CrPd2Cu in P4/mmm was studied in r²SCAN, where its magnetic moment equals 0.00 μB/atom. Within r²SCAN, Nd2O2(CN2) (neodymium oxycyanamide) in P-3m1 (remark: 4f moments left out) is found to have a magnetic moment of 0.00 μB/atom. BiNiTe in P213 was studied in r2SCAN+rVV10, where its magnetic moment equals 0.00 μB/atom. Within HSE06, Li2PbGeO4 in I-42m is found to have a magnetic moment of 0.00 μB/atom. V3Mo3Si2 in R32 was studied in r²SCAN, where its magnetic moment equals 0.00 μB/atom. In2AlN3 in P63mc was studied in r²SCAN, where its magnetic moment equals 0.00 μB/atom. Within r2SCAN+rVV10, GaGeTe in R-3m is found to have a magnetic moment of 0.00 μB/atom. Within r2SCAN+rVV10, Si2BP in I-42d is found to have a magnetic moment of 0.00 μB/atom. Li2MnSnO4 in Pc was studied in r²SCAN, where its magnetic moment equals 0.00 μB/atom. Within r²SCAN, Pu2Ir3Ge in R-3m (remark: the magnetic order is undecided) is found to have a magnetic moment of 1.64 μB/atom. Within r2SCAN+rVV10, Rb2SnTe5 in I4/mcm is found to have a magnetic moment of 0.00 μB/atom. Within HSEsol, BaLa4Ti4O15 in P3c1 is found to have a magnetic moment of 0.00 μB/atom. Within r²SCAN, Ti3Zn2Al2 in I4/mmm (remark: the magnetic order is undecided) is found to have a magnetic moment of 0.00 μB/atom. calcite calcium carbonate in R-3c was studied in r2SCAN+rVV10, where its magnetic moment equals 0.00 μB/atom. Within HSE06, Li3ScBr6 (lithium scandium bromide) in C2 is found to have a magnetic moment of 0.00 μB/atom. AuSbS in Pca21 was studied in r2SCAN+D4, where its magnetic moment equals 0.00 μB/atom. Ta6MoFe in I4/mmm was studied in r²SCAN, where its magnetic moment equals 0.00 μB/atom. Within r²SCAN, mullite-type SmMn2O5 (remark: 4f moments left out) is found to have a magnetic moment of 0.00 μB/atom. Ag2BeGeSe4 in I-4 was studied in r²SCAN, where its magnetic moment equals 0.00 μB/atom. ZrTe4 in P4/mcc was studied in r2SCAN+rVV10, where its magnetic moment equals 0.00 μB/atom. AgIn3P2Te2 in P-4m2 was studied in HSE06, where its magnetic moment equals 0.00 μB/atom. ZrTa4N in I4/mmm was studied in r²SCAN, where its magnetic moment equals 0.00 μB/atom. Ca3Al2O6 (C3A) in I4/mmm was studied in r2SCAN+rVV10, where its magnetic moment equals 0.00 μB/atom. Within r2SCANh, Cs2W(O2)4 (cesium tetraperoxotungstate(VI)) in P21/c is found to have a magnetic moment of 0.00 μB/atom. Ca2Mg(BO3)2 in C2/m was studied in r²SCAN, where its magnetic moment equals 0.00 μB/atom. BaDy2S4 in I41/amd was studied in HSE06 (remark: 4f moments left out), where its magnetic moment equals 0.00 μB/atom. InZr3N2 in P63/mmc was studied in PBEsol, where its magnetic moment equals 0.00 μB/atom. Within PBEsol, WMoB in Fmmm is found to have a magnetic moment of 0.00 μB/atom. Within r2SCAN+U, Bi2CuFeO6 in P21/c is found to have a magnetic moment of 0.30 μB/atom. Within r²SCAN, palmierite-type potassium strontium sulfate is found to have a magnetic moment of 0.00 μB/atom. Sc2Ti2N3 in C2/m was studied in r²SCAN, where its magnetic moment equals 0.00 μB/atom. Zr3Co3Ga in Cmcm was studied in r²SCAN, where its magnetic moment equals 0.00 μB/atom.